First-principles data

rev-vdW-DF2 predicts that the band of the symmetric Ru-C stretch of CH3 bonded to three Ru (2 modes per cell) at the reacting site before the step AlMe2* → AlMe* + Me* (earlier: AlMe3 monomer dissociates at its bond to Me) on bare ruthenium (0001) substrate (1.0 nm² cell) (remark: such values missed their lab check in r2SCAN+rVV10; one Me had left the Al atom beforehand, which the equation doesn't show; other bonds also changed, which the equation doesn't show) has an intensity-weighted harmonic frequency ΣI_iω_i/ΣI_i of 374 cm⁻¹. DFT-PBEsol predicts that the band of the O-H stretch of hydrogen-bonded OH bonded to Si (one mode per cell) at the reacting site after the step O-HfCl3* + H2O2 → O-HfCl2(OOH)* + HCl (earlier: HfCl4 binds at O-H and loses Cl as HCl) on α-cristobalite SiO2(101) with a single-silanol density of 4.9 nm⁻² (1.6 nm² cell) (remark: such values missed their lab check in r2SCAN+rVV10; the product may have lower forms) has a harm. freq. of 3228 cm⁻¹. DFT-r2SCAN predicts that a vacancy of As next to interstitial H in zinc-blende GaAs [F-43m] (charge 0, Cs symmetry, local vibrational mode: the highest of 3, mainly a stretch of Ga-H) (remark: the cell may be too small) has a harm. freq. of 1798 cm⁻¹, a harmonic vibrational frequency (64-site supercell, single k-point) of 1870 cm⁻¹ and a harmonic vibrational frequency of the deuterated defect (H → D) of 1280 cm⁻¹. RPBE at r²SCAN's lattice gives the (Mg_{Al} + N_{O}) complex in α-aluminum(III) oxide (charge +3, C1 symmetry, local vibrational mode: the 2nd highest of 2, an asymmetric O-N-O stretch) (remark: its lab check passed, but had no case like this) a harm. freq. of 939 cm⁻¹.